Within DFT (r2SCAN), In3NAsSb (space group P3m1) (-1% uniaxial strain along [1-100]) (remark: doubtful) is found to have a polarization-averaged intraband plasma energy of 2.050 eV.
Within PET-OMat-S (machine-learned potential), YGaN2 (space group P3m1) is found to have a bulk modulus K of 120 GPa.
Within hybrid DFT (HSE06), Nb3Fe2Pd (space group P4/mmm) (remark: doubtful) is found to have a mean atomic volume of 15.7 Å³ per atom.
Within DFT (r2SCAN), AgTl4AlSe8 (space group P-42m) (on the lattice of AgIn4AlSe8) is found to have a softest optical mode frequency at q = 0 (negative if unstable) of 22.39 cm^-1.
Ga3AlN3Sb (space group Cm) was studied in hybrid DFT (HSE06) (remark: doubtful), where its calculated direct gap Eg,dir equals 0.589 eV.
NbNi2 (space group P6/mmm) (on the lattice of MoNi2) was studied in DFT (LDA) (remark: without LO-TO splitting), where its highest Γ-point phonon frequency equals 315 cm^-1.
Within DFT (PBEsol), Ti2Os (space group P-3m1) is found to have a mean atomic volume of 14.9 Å³ per atom.
BaCaN4 (space group C2) was studied in DFT (r2SCAN), where its formation energy from the elements equals -0.61 eV per atom.
Within rVV10, WV2S6 (space group R-3) is found to have a C33 of 51.30 GPa, a C44 of 14.34 GPa and a Poisson's ratio (Voigt–Reuss–Hill average) of 0.242.
RuRh2Al3 (space group P4/mmm) was studied in DFT (r2SCAN), where its electron-phonon resistivity at 300 K equals 5.2 μΩ-cm.
Within MACE-MPA-0 (machine-learned potential), VO (space group P4/nmm) (+0.75% shear strain between [100] and [001]) (remark: doubtful: it relaxed to a cell whose proportions differ from the given one's by over 8%) is found to have a softest optical mode frequency at q = 0 (negative if unstable) of 77.74 cm^-1.
Within DFT (LDA), YAg2Zn2 (space group I4/mmm) (+1.2% biaxial strain in the (110) plane) is found to have a calculated band gap of 0.00 eV.
BaAg2S2 (space group I4/mmm) was studied in hybrid DFT (HSE06), where its calculated band gap equals 1.95 eV.
Within DFT (r2SCAN), MoSi2C3 (space group P3m1) is found to have an electronic density of states near the Fermi level (within about 0.2 eV) of 0.218 states/eV per atom.
Within hybrid DFT (HSE06), Rb2TlI3 (space group Immm) is found to have an a-axis length of 5.185 Å, a b-axis length of 7.327 Å, a cell length c of 15.56 Å, a volumetric mass density of 4.246 g/cc, an average nearest-neighbor distance ⟨dNN⟩ of 3.630 Å and a shortest Tl–neighbor distance in the first coordination shell of 3.596 Å.
Within hybrid DFT (HSE06), HfSeH2 (space group I4mm) is found to have a calculated direct gap Eg,dir of 2.070 eV.